orthorhombic CaBi₂S₄ [Cmcm, #63] | DD-r²SCANH+SOC | calculated smallest valence-to-conduction band gap at the same k-point 0.934 eV
LiSrP [P-6m2], +2.4% biaxial strain in the (11-20) plane, other dimensions held | r²SCAN | calculated smallest valence-to-conduction band gap at the same k-point 1.478 eV
hexagonal chromium dinitride [P6̄m2, #187] | B3PW91 | calculated smallest valence-to-conduction band gap at the same k-point 1.715 eV
rhombohedral ordered Mg₀.₇₅Hg₀.₂₅Se [R3̄m, #166] | PBEsol+D3(BJ) | calculated smallest valence-to-conduction band gap at the same k-point 0.745 eV
cubic NbRuP [F4̄3m, #216] | HSE | calculated smallest valence-to-conduction band gap at the same k-point 2.485 eV | directional harmonic mean hole mass ⟨1/mh*⟩⁻¹ 0.557 m_0 | Hill shear modulus 85.21 GPa | Hill-averaged Young's modulus 227.2 GPa | C11 312.3 GPa | C12 184.2 GPa
rhombohedral Y₂PbSnO₆ [R3̄, #148], on the lattice of La2PbSnO6 | M06-SX | calculated smallest valence-to-conduction band gap at the same k-point 4.326 eV
RbKAuP [P21/m] | r²SCAN+D4 | calculated smallest valence-to-conduction band gap at the same k-point 1.125 eV
Cu2GaScTe4 [I-4], on the lattice of Cu2GaAlTe4 | GW (G0W0 from r²SCAN) | calculated smallest valence-to-conduction band gap at the same k-point 1.644 eV